First-principles data

formula & symmetry & system & observed & theory & result \\
\hline
CaGeMoO$_{6}$ & P312, trigonal & keeping the SrGeMoO$_{6}$ lattice & - & rVV10 & theoretical min. direct gap 1.895 eV \\
ordered Mg$_{0.5}$Cd$_{0.5}$Si$_{0.5}$Ge$_{0.5}$O$_{3}$ & R3, rhombohedral & under biaxial strain of +0.75% in the (0001) plane & - & GGA-PBE & atomic volume 10.5 Å³/atom \\
BaCoCO$_{2}$ & P4/mmm, tetragonal & - & - & GGA-PBE & net spin moment 0.16 μB/atom \\
lithium iron(III) oxide & I4$_{1}$/amd, tetragonal & - & LiFeO2 (tetragonal, I41/amd): ordered moment = 4.5 μB (for Fe, 77 K) & GGA-PBE & maximum local spin moment 3.756 Bohr magnetons \\